Calculated properties

Within vdW-DF2, a sheet of AcFBrI (remark: doubtful) is found to have a CBM depth below vacuum of 3.29 eV.
Within DFT-LDA, the (11-20) facet of Zn3CdS2Te2 in P3m1 (8.3 Å slab) is found to have a CBM depth below vacuum of 4.14 eV.
Within HSE06 hybrid DFT, the (100) facet of VTa2O6 in P42/mnm (4.8 Å slab) (remark: not the ground state) is found to have a CBM depth below vacuum of 4.02 eV.
The (11-20) facet of PbScIO6 in P312 (10.7 Å slab) was studied in DFT-LDA, where its CBM depth below vacuum equals 5.25 eV.
The (11-20) surface of Cd4ZnSe5 in R3m (6.3 Å film) was studied in r2SCAN+D3(BJ), where its CBM depth below vacuum equals 3.96 eV.
Within PBEsol+D3(BJ), the (010) surface of In3Ga2AsSb4 in Cm (8.9 Å film) is found to have a CBM depth below vacuum of 3.78 eV.
A vanadium-for-Sn substitution in a sheet of SnHf2Se6 (1/4 substitution) was studied in DFT-LDA, where its CBM depth below vacuum equals 6.01 eV.
Within r2SCAN meta-GGA, the (010) facet of WSrBa2O6 in C2/m (6.0 Å slab) is found to have a CBM depth below vacuum of 1.67 eV.
Within TASK, an isolated sheet of SnCl2 in C2/m (2L) is found to have a CBM depth below vacuum of 2.79 eV.
The (10-10) facet of NaKCsP in P-3m1 (4.5 Å slab) was studied in HSE06 hybrid DFT, where its CBM depth below vacuum equals 1.62 eV.
A neutral Te vacancy defect (v_{Te}) (site 3 of 9) in a sheet of Bi2Sc2Sb2Te9 (supercell size: 30 atoms) was studied in DFT (PBEsol) (remark: doubtful), where its CBM depth below vacuum equals 4.51 eV.
Within N12, the (100) facet of η-UO3 (7.8 Å slab) is found to have a CBM depth below vacuum of 5.32 eV.
The (010) facet of Hg3S2Se in Cc (6.3 Å slab) was studied in DFT (PBEsol), where its CBM depth below vacuum equals 4.62 eV.
The (001) facet of BiGdO4 in P21/c (11.6 Å slab) was studied in r2SCAN meta-GGA, where its CBM depth below vacuum equals 5.22 eV.
Within DFT-LDA, the (11-20) surface of CaMg2AsSb in P3m1 (13.5 Å film) is found to have a CBM depth below vacuum of 3.52 eV.
The (110) surface of MgSbSe2Br in C2/m (11.3 Å film) was studied in HISS+SOC, where its CBM depth below vacuum equals 4.00 eV.